First-principles data

We ran r²SCAN on hexagonal AlB₂ (space group P6/mmm, hexagonal) and found that its maximum ρλ over the transport axes is 11.2 ×10⁻¹⁶ Ω m².

We ran r²SCAN on orthorhombic SiV₂ (space group Pnma, orthorhombic) and found that its maximum ρλ over the transport axes is 23.0 ×10⁻¹⁶ Ω m².

When monoclinic Nb₂Te₃ (space group P2₁/m, monoclinic) is calculated with r²SCAN, the maximum ρλ over the transport axes is 96.0 ×10⁻¹⁶ Ω m².

We ran r²SCAN on LaTiNbGe2 (space group I-4m2) and found that its maximum ρλ over the transport axes is 36.6 ×10⁻¹⁶ Ω m².

When Ta4Cr3Fe (space group Pmmm) is calculated with r²SCAN, the maximum ρλ over the transport axes is 14.1 ×10⁻¹⁶ Ω m² and the spin polarization of the current is -5 %.

We ran r2SCAN+rVV10 on tetragonal Bi₄SeY₅ (space group I4/m, tetragonal) and found that its maximum ρλ over the transport axes is 37.9 ×10⁻¹⁶ Ω m².

We ran r²SCAN on orthorhombic CuIn₄IrSr₂ (space group Amm2, orthorhombic) and found that its maximum ρλ over the transport axes is 24.9 ×10⁻¹⁶ Ω m².

We ran r²SCAN on rhombohedral Fe₈Sc₃Zn (space group R3m, rhombohedral) and found that its maximum ρλ over the transport axes is 23.7 ×10⁻¹⁶ Ω m² and its spin polarization of the current is 66 %.

When Zr6FeNi (space group Amm2) is calculated with r²SCAN, the maximum ρλ over the transport axes is 44.1 ×10⁻¹⁶ Ω m².

When tetragonal CuNiSn (space group P4₂/mmc, tetragonal) is calculated with r²SCAN, the maximum ρλ over the transport axes is 14.5 ×10⁻¹⁶ Ω m².

When orthorhombic PtTe₂ (space group Pnma, orthorhombic) is calculated with r2SCAN+rVV10, the maximum ρλ over the transport axes is 27.3 ×10⁻¹⁶ Ω m².

When orthorhombic FeSnTi (space group Pnma, orthorhombic) is calculated with r²SCAN, the maximum ρλ over the transport axes is 41.2 ×10⁻¹⁶ Ω m².

We ran r²SCAN on tetragonal AuMn₅Pd₄ (space group P4/mmm, tetragonal) and found that its maximum ρλ over the transport axes is 102 ×10⁻¹⁶ Ω m².

When triclinic NiPt₂Sn₈ (space group P1̄, triclinic) is calculated with r²SCAN, the maximum ρλ over the transport axes is 28.0 ×10⁻¹⁶ Ω m².

When monoclinic Hf₂RuSi₂ (space group C2/m, monoclinic) is calculated with r²SCAN, the maximum ρλ over the transport axes is 35.1 ×10⁻¹⁶ Ω m².

When monoclinic S₄Sc₄Y (space group C2/m, monoclinic) is calculated with r²SCAN, the maximum ρλ over the transport axes is 24.9 ×10⁻¹⁶ Ω m².

When tetragonal GaPd₁₂Sb₃ (space group P4/mmm, tetragonal) is calculated with r²SCAN, the maximum ρλ over the transport axes is 30.1 ×10⁻¹⁶ Ω m².

When monoclinic Ba₄Br₂SnTe (space group P2/m, monoclinic) is calculated with r2SCAN+rVV10, the maximum ρλ over the transport axes is 441 ×10⁻¹⁶ Ω m².

When tetragonal Ge₂LaPdRu (space group I4̄m2, tetragonal) is calculated with r²SCAN, the maximum ρλ over the transport axes is 23.3 ×10⁻¹⁶ Ω m².

We ran r²SCAN on monoclinic AlCa₂O₆Pt (space group P2₁/c, monoclinic) and found that its maximum ρλ over the transport axes is 31.7 ×10⁻¹⁶ Ω m².

When hexagonal BiCuYb (space group P6₃mc, hexagonal) is calculated with r²SCAN, the maximum ρλ over the transport axes is 108 ×10⁻¹⁶ Ω m².

When rhombohedral GaMg₂Pd₄Sn (space group R3̄m, rhombohedral) is calculated with r²SCAN, the maximum ρλ over the transport axes is 15.8 ×10⁻¹⁶ Ω m².

When orthorhombic Ca₆SnZn₅ (space group Immm, orthorhombic) is calculated with r²SCAN, the maximum ρλ over the transport axes is 21.4 ×10⁻¹⁶ Ω m².

When hexagonal AgPd (space group P6̄m2, hexagonal) is calculated with r²SCAN, the maximum ρλ over the transport axes is 13.4 ×10⁻¹⁶ Ω m².